Simulation summary

crystal	case	theory	remark	result
amorphous mixed oxide of indium, gallium and zinc in the atomic proportions 3:1:2	Zn atom (bonded to 4 O; 3.60 Å from the defect) at interstitial H (charge +1; as a hydroxyl; nearest metals Zn at 2.3 Å, Zn at 2.3 Å, In at 2.6 Å, In at 2.9 Å and In at 3.0 Å)	DFT-r2SCAN	not checked against measurements; a learned potential made the glass; without the cell's charged background, about 0.2 eV higher per unit of positive charge; with the core hole its sign may differ	initial-state Zn 1s binding-energy shift (relative to its element's mean in the defect-free film) 0.32 eV; initial-state Zn 1s binding-energy shift (relative to the same atom without the defect) 0.06 eV
reactant complex of the gas-phase reaction Hf(N(CH3)2)4 + cyclo[NHSiH2NHSiH2] → Hf(NHSiH2NHSiH2N(CH3)2)(N(CH3)2)3	singlet; second reactant: a molecular model of a silazane ring of two Si; surface modeled: silicon nitride	ωB97X-D3(BJ)	-	Hf-Si distance (additional bond between the two reactants) 2.78 Å; Hf-Si Mayer bond order (additional bond between the two reactants) 0.35; Hf-H distance (shorter additional bond between the two reactants) 2.03 Å; Hf-H Mayer bond order (shorter additional bond between the two reactants) 0.40; Hf-H distance (longer additional bond between the two reactants) 2.33 Å; Hf-H Mayer bond order (longer additional bond between the two reactants) 0.19
bare W(110) surface	reaction HfCl4 → HfCl3* + Cl* at a full inhibitor layer of diethyl sulfide (bound by Et2S → C2H5S* + C2H5*; 2.7 per nm²), 1.48 nm² surface unit cell, gas-phase pressure of 10 Pa	transition-state theory on rev-vdW-DF2//r²SCAN+rVV10	not checked against measurements; from a constrained structure, not a true saddle; the top may be a constrained point on the way into the layer; with estimated vibrations	Arrhenius activation energy of the reaction from the adsorbed state (250 °C) 0.77 eV; log10 of the rate constant of the reaction from the adsorbed state in s⁻¹ (250 °C) 4.7; log10 of the reverse rate constant in s⁻¹ (250 °C) 3.4; log10 of the forward rate per site in s⁻¹, ignoring the reverse reaction (250 °C) -4.5
H_i in a-In-Ga-O (In:Ga = 3:1)	180-atom model no. 8	DD-PBE0	a learned potential made the glass; the activation energy is too high, to judge by measurements	long-range migration barrier from the deepest site (charge +1) 1.48 eV
gaseous InCl2(OSiH3)	-	PBE0-D3(BJ)	-	dipole moment 0.24 D; HOMO energy -8.84 eV; calculated HOMO-LUMO gap 6.06 eV; zero-point energy 81.5 kJ/mol; standard entropy at 298 K 405 J/(mol K); harmonic wavenumber of the strongest infrared band 971 cm-1
an isolated pair of neutral Ti and Bi atoms	lowest electronic state found, spin-unrestricted	scalar-relativistic r²SCAN	-	expectation value of S² (1.3 Å apart) 3.79; expectation value of S² (1.4 Å apart) 3.79; expectation value of S² (1.5 Å apart) 3.79; expectation value of S² (1.6 Å apart) 3.78; expectation value of S² (1.8 Å apart) 3.79; expectation value of S² (2 Å apart) 3.82
TiN(111), with a full layer of NH in the places of the next N	reaction N-H* + SiMe3(NMe2) → N-SiMe3* + HNMe2 (SiMe3(NMe2) = (dimethylamino)trimethylsilane), 0.93 nm² cell	optB88-vdW//r²SCAN+rVV10	not checked against measurements	reaction energy (from the separated reactants to the adsorbed products) -0.91 eV; reaction energy (from the separated reactants to the separated products) -0.37 eV; desorption energy of the gaseous product 0.54 eV
gaseous SnCl2(OtBu)⁺	singlet, cation of: (tert-butoxo)dichlorotin	ωB97X-D3(BJ)	the ion is at best metastable	Sn-Cl distance (center to ligand) 2.231 Å; Sn-O distance 1.875 Å; Cl-Sn-Cl angle 116 degrees; smallest Cl-Sn-O angle 115 degrees; largest Cl-Sn-O angle 129 degrees
gaseous La(OH)	name: hydroxolanthanum	r²SCAN-D4//ωB97X-D3(BJ)	not checked against measurements	adiabatic ionization energy 5.33 eV; vertical electron affinity 0.48 eV; adiabatic electron affinity 0.49 eV; anion vertical detachment energy 0.57 eV
SiCl2N(C(CH3)(NCH(CH3)2))(CH(CH3)2) adsorbed at the CoSi(100) facet with mixed cobalt and silicon termination	-	rev-vdW-DF2	-	N-Si bond length within the adsorbate 1.98 Å; longest Si-Cl bond length within the adsorbate 2.13 Å
gas-phase dissociative electron attachment e⁻ + Ti(NMe2)(OH)3 → Ti(OH)3⁻ + NMe2	-	r²SCAN-D4//ωB97X-D3(BJ)	not checked against measurements	thermochemical threshold energy at 0 K 2.96 eV
surface-hydroxylated α-Al2O3(0001) with bridge-bonded OH at an areal density of 15.3 nm⁻²	band of the bend of OH bonded to two Al (the highest in wavenumber of 4 such; one mode per cell) at the reacting site after the step O-H* + O-MoF5* → (O)2MoF4* + HF (earlier: MoF6 binds at O-H and loses F as HF), 1.4 nm² supercell	DFT-PBEsol	not checked against measurements; the product may have lower forms	infrared intensity (per cell, field normal to the surface) 0.2 km/mol
the gas-phase dissociative ionization e⁻ + Ru(NMe2)3 → Ru(NMe2)2 + NMe2⁺ + 2 e⁻	-	ωB97M-V//ωB97X-D3(BJ)	not checked against measurements; a ground state's spin is unsure; the ion is taken intact, though it has a lower isomer	thermochemical threshold energy at 0 K 11.78 eV
gaseous Co(dmae)2	dmae: 2-dimethylaminoethoxo	ωB97M-V//PBE0-D3(BJ)	-	ground-state spin multiplicity 2
the reaction Al(hfac)(CH3)2* → Al(hfac)(CH3)* + CH3* on Cu(111)	hfac: hexafluoroacetylacetonate	RPBE//rev-vdW-DF2	this method puts whole depositions too far uphill	reaction energy (each species adsorbed separately) 0.50 eV
amorphous Si28B24N54C8H10 cell representing SiBCN with 8 at.% H	reaction Si-C + H2O → Si-OH + H-C of one molecule with one Si-C bond, initial state with the molecule beside one typical 1.81 Å bond, which joins the target Si (neighbors: 2 N, 2 C) to the leaving C (neighbors: 2 B, 2 Si, angles to this bond 81°, 104° and 132°)	r²SCAN+rVV10	the glass is a bond-switching model	Bader charge of the attacked Si 2.93 e; Bader charge of the leaving C -2.72 e; Bader charge of the molecule's O -1.26 e; Bader charge of the transferred H 0.63 e